DFT-PBEsol gives the Pd$_{Cu}$ defect in SnHgCuAgTe$_{4}$ [I$\bar{4}$, tetragonal] (1 out of 5) a theoretical gap between filled and empty levels of 0.000 eV.
B3LYP gives Bi$_{4}$SeTe$_{5}$ [P2/m, monoclinic] a median energy of the optical transitions of 2.871 eV.
DFT (LDA) gives Ba3MgGe2 [Ibam] (remark: doubtful: it includes the strain energy of another functional's geometry) an energy of formation of -0.56 eV per atom.
r2SCAN+SOC gives trigonal Al3AuNiPdHf3 [P3, No. 143] a density of states within about 0.4 eV of the Fermi level of 0.505 states/eV per atom.
DFT-PBEsol predicts that the Pd$_{Ge}$ defect in rutile germanium oxide [P4$_{2}$/mnm, tetragonal] (1 out of 16) has a theoretical widest gap near the Fermi level of 1.614 eV and a theoretical gap between filled and empty levels of 1.614 eV. Measurements on undoped GeO2 (rutile, P42/mnm) find a band gap of 4.68 eV.
PET-OMat-S (machine-learned potential) predicts that the neutral Kr$_{i}$ defect in PdCs$_{2}$TeO$_{6}$ [P$\bar{3}$m1, trigonal] (30 atoms per supercell, pure elements as reference) has a defect formation energy of 1.97 eV.
hybrid DFT (HSE06) gives a neutral Ge vacancy (next to 2 Ge and 2 Sn) in Sn2Ge3 [I41] (30-atom cell, Sn-rich) (remark: doubtful: it includes the strain energy of another functional's geometry) a defect formation energy of 2.11 eV.
vdW-DF3-opt2 gives ZnAgAu$_{2}$(11$\bar{2}$0) surface [R$\bar{3}$m, rhombohedral] (8.6 Å slab) a work function of 4.75 eV.
PBEsol+DMFT gives Sn$_{2}$Ru [I4/mcm, tetragonal] a largest lasting moment of a d shell in the paramagnet of 0.123 μB and a largest instantaneous moment of a d shell of 1.456 μB.
hybrid DFT (HSE06) gives CuAuPt$_{4}$ [P4/mmm, tetragonal] a density of states within about 0.2 eV of the Fermi level of 0.793 states/eV per atom.
r2SCAN+SOC gives CuKTe(11$\bar{2}$0) surface [P$\bar{6}$m2, hexagonal] (15.4 Å slab) (remark: doubtful: it includes the strain energy of another functional's geometry) a surface energy of 0.38 J/m².
r2SCAN+rVV10 gives the Li$_{Ge}$ defect in thortveitite-type indium digermanate [C2/m, monoclinic] (1 out of 6) a net spin moment of the cell of 3 μB and a largest spin moment on one atom of 0.838 μB.
hybrid DFT (HSE06) gives the neutral Mg$_{i}$ defect in MgGeNb$_{2}$O$_{8}$ [Cm, monoclinic] (calculated in a cell of 36 atoms) a theoretical gap between filled and empty levels of 1.332 eV.
DFT (r2SCAN) predicts that the P$_{O}$ defect (next to 1 Cu) in CuBa$_{2}$O$_{3}$ [Immm, orthorhombic] (1 out of 15) has a density of states within about 0.4 eV of the Fermi level of 0.218 states/eV per atom.
HISS predicts that the neutral V$_{Hf}$ defect (15-fold site) in PtHf$_{10}$Sb$_{5}$ [C2, monoclinic] (calculated in a cell of 32 atoms) has a density of states within about 0.4 eV of the Fermi level of 0.494 states/eV per atom.
r2SCAN+rVV10 predicts that the Bi$_{Ge}$ defect (site 5 of 7) in SnGe$_{7}$Se$_{8}$ [Pm, monoclinic] (1 out of 14) has a lattice constant a of 9.026 Å, a lattice constant b of 3.844 Å, a lattice constant c of 11.13 Å, a mean distance from the doped site to its 3 nearest neighbours of 2.815 Å and a change in volume per atom of 0.256 %.
hybrid DFT (HSE06) predicts that the (100) surface of ZrRh2 [Pnma] (5.5 Å film) has a theoretical band gap of 0.00 eV.
DFT-PBEsol predicts that Nb$_{3}$N$_{2}$(10$\bar{1}$1) surface [R$\bar{3}$c, rhombohedral] (6.5 Å slab) has a density of states within about 0.2 eV of the Fermi level of 0.633 states/eV per atom.
DFT (r2SCAN) gives the S$_{O}$ defect (4-fold site) in Ni$_{3}$O$_{8}$ [R$\bar{3}$, rhombohedral] (1 out of 24) (remark: not the ground state) a density of states within about 0.4 eV of the Fermi level of 0.281 states/eV per atom, a spin polarisation near the Fermi level of 88.02 %, a net spin moment of the cell of 12 μB and a largest spin moment on one atom of 1.396 μB.
r2SCAN+rVV10 gives NiRhSi$_{4}$ [R$\bar{3}$m, rhombohedral] a density of states within about 0.2 eV of the Fermi level of 0.171 states/eV per atom.
AM05 predicts that Al substituting for Cd (site 2 of 2) in Mg2Cd3S5 [R-3m] (1 in 9) (remark: doubtful: it includes the strain energy of another functional's geometry) has a substitution energy of -0.44 eV.
DFT (r2SCAN) gives the Mn$_{V}$ defect (site 1 of 2) in Cr$_{5}$V$_{3}$ [Cmmm, orthorhombic] (1 out of 12) a lattice constant a of 5.744 Å, a lattice constant b of 8.122 Å, a lattice constant c of 4.060 Å, a mean distance from the doped site to its 8 nearest neighbours of 2.465 Å and a change in volume per atom of -0.656 %.
DFT (r2SCAN) gives CoFeSc$_{4}$Si$_{2}$Ge$_{2}$ [Cm, monoclinic] a density of states within about 0.4 eV of the Fermi level of 0.594 states/eV per atom, a shear modulus (Hill average) of 80.77 GPa, a Young's modulus (Hill average) of 198.4 GPa, an energy of mixing from Sc2FeSiGe and Sc2CoSiGe in the C2/m structure of -0.507 meV/atom, a Poisson's ratio (Hill average) of 0.228 and a longitudinal speed of sound in a polycrystal of 6.755 km/s.
DFT (r2SCAN) gives the neutral B$_{i}$ defect in Al$_{3}$PtCa$_{2}$ [P6$_{3}$/mmc, hexagonal] (calculated in a cell of 36 atoms) a density of states within about 0.4 eV of the Fermi level of 0.314 states/eV per atom.